| crystal | case | functional | remark | result |
|---|---|---|---|---|
| Bi 3-atom cluster on the bare (001) face of tetragonal W2N (β-Mo2N-type) | most stable structure that is 3D or stands on the surface | GGA-PBEsol | the surface is metastable, as it has a lower form | shortest Bi-Bi bond length in the cluster 2.91 Å; d_min(N_surf) 2.82 Å; Bader net charge on the supported cluster (positive = electron-deficient) -0.18 e; Hirshfeld-partitioned net spin moment on the supported cluster 0.5 μ_B; cluster/support interaction energy with the isolated cluster kept at its adsorbed geometry (positive for attraction) 3.90 eV |
| gas-phase dissociative electron attachment e⁻ + Ni(MeCp)(allyl) → Ni(MeCp) + allyl⁻ | - | PBE0-D3(BJ)//ωB97X-D3(BJ) | not checked against measurements | minimum energy thermochemically required for the reaction at 0 K 2.57 eV |